First-principles data

PBEsol predicts that a (100) film of Zr2PtSi2Ge (about 8 Å thick (on the ordered crystal's own axes), with Sn for the outermost Ge) has a work function of 4.23 eV.
PBEsol predicts that the (001) face of Ru₄Ni intermetallic in Immm (film thickness 19.6 Å) has a work function of 4.54 eV.
PBEsol predicts that the (110) face of W₃Cr intermetallic in Fm3̄m (film thickness 8.7 Å) has a work function of 4.91 eV.
r²SCAN predicts that the (110) face of Zr₂AsN in P4/mmm (film thickness 10.1 Å) has a work function of 3.72 eV.
PBEsol gives a (0001)-cut slab of Mn₃Co intermetallic (thickness ≈ 8 Å, Ru substituted for the outermost Co) a work function of 5.12 eV.
rMS-RPBEl predicts that Nb substituting for Ti (next to 1 S and 5 Se) in a sheet of Hf3Ti2S4Se6 (1 in 4) has a work function of 5.16 eV.
LDA gives a (110)-cut slab of HfIrSn intermetallic (around 9 Å in thickness) a work function of 4.37 eV.
HSE06 gives the (311) surface of Ni3In in Pm-3m (4.4 Å film) (remark: doubtful) a work function of 4.25 eV.
r2SCAN+SOC predicts that the (0001) face of Ti₂VMo₂ intermetallic in R3̄m (film thickness 9.0 Å) has a work function of 3.49 eV.
PBEsol predicts that Pd substituting for Ni (9-fold site) in a sheet of TaNi2Te3 (1 in 12) (remark: doubtful: the result may have an error that comes from the set-up or the analysis) has a work function of 4.56 eV.
PBEsol gives the (010) surface of Hf6CN5 in Cmmm (13.6 Å film) a work function of 2.31 eV.
r2SCAN+rVV10 predicts that the (001) face of TiNiAl₂ intermetallic in Cmcm (film thickness 9.4 Å) has a work function of 4.09 eV.
r2SCAN+rVV10 predicts that the (100) surface of YHfNi in P4/nmm (13.3 Å film) has a work function of 3.35 eV.
r²SCAN gives the (101̄1) face of PdAu₂ intermetallic in R3̄m (film thickness 3.7 Å) a work function of 5.10 eV.
r²SCAN predicts that the (112̄0) face of PtNi₂Cu₃ intermetallic in P6̄m2 (film thickness 5.2 Å) has a work function of 4.62 eV.
HSE03 predicts that the (100) surface of AuCu2NiSn2 in C2/m (6.5 Å film) has a work function of 4.42 eV.
BLYP predicts that the (110) face of Nb₅S₂ (niobium sulfide) in I4/mmm (film thickness 7.1 Å) has a work function of 3.53 eV.
r²SCAN predicts that the (001) face of Au₄Si (gold silicide) in C222₁ (film thickness 7.8 Å) has a work function of 4.91 eV.
HSE06+D3(BJ) predicts that a freestanding sheet of Ni₂NbTe₂Se in P2₁/m (1L) (remark: doubtful) has a work function of 4.98 eV.
SOGGA gives the (100) surface of Pd3InSn2 in Cmcm (12.2 Å film) a work function of 4.47 eV.
r²SCAN gives the (101̄1) face of D019 Ir₃W (film thickness 16.1 Å) a work function of 4.88 eV.
WC gives the (110) face of Hf₂TaAu intermetallic in P4/mmm (film thickness 11.8 Å) a work function of 4.21 eV.
HISS gives the (112̄0) face of PtAg₃ intermetallic in R3̄m (film thickness 4.2 Å) a work function of 4.16 eV.
BLYP predicts that the (100) face of TaIr intermetallic in Pmma (film thickness 6.9 Å) has a work function of 3.81 eV.
LDA predicts that the (112̄0) face of Cr₂Ti₂CN₃ in R3̄m (film thickness 7.4 Å) (remark: doubtful) has a work function of 4.18 eV.
r2SCAN+rVV10 predicts that the (110) face of Ti₂Fe intermetallic in I4/mmm (film thickness 8.3 Å) has a work function of 4.21 eV.
r²SCAN gives the (11-20) surface of BaPdZn2 in R3m (8.8 Å film) a work function of 2.91 eV.
PBEsol gives the (10-10) surface of YPd2Sn in P63/mmc (11.8 Å film) a work function of 3.64 eV.
optB88-vdW predicts that the (110) face of MoRh₃Zn₂ intermetallic in P4/mmm (film thickness 6.0 Å) has a work function of 4.53 eV.
r2SCAN+D3(BJ) gives the (001) face of WPt₁₂ intermetallic in Im3̄ (film thickness 11.1 Å) a work function of 5.46 eV.
PBEsol predicts that the (100) surface of Ta8W in I4/mmm (9.8 Å film) has a work function of 3.90 eV.
HSE06 predicts that the (100) face of Hf₅In₂ intermetallic in C2/m (film thickness 12.6 Å) has a work function of 3.68 eV.